{"formula": "low-density a-InGaZnO4 (ρ = 5.53 g/cm³)", "case": "O atom (bonded to 3 In and 1 Ga; 3.90 Å from the defect) at an O vacancy (charge +2; the missing O was bonded to 3 In and 1 Ga; nearest metals Ga at 2.1 Å, In at 2.3 Å, In at 2.6 Å, In at 2.6 Å and Ga at 3.3 Å)", "xc": "r2SCAN meta-GGA", "remark": "not checked against measurements; a learned potential made the glass; includes a lasting rearrangement of the glass; without the cell's charged background, about 0.2 eV higher per unit of positive charge; with the core hole its sign may differ", "initial-state O 1s core-level binding energy shift relative to the O average in the defect-free film [eV]": 0.17, "initial-state contribution to the O 1s binding energy shift, referenced to the same atom with no defect present [eV]": 0.17}